DFT results

## NbTa4Ti2 in No. 2, neutral Ta-on-Ti antisite (Ta(Ti)), 35-atom supercell, referenced to the pure elements
hybrid DFT (HSE06) results
remark: doubtful: it includes the strain energy of another functional's geometry
ΔEf: -0.02 eV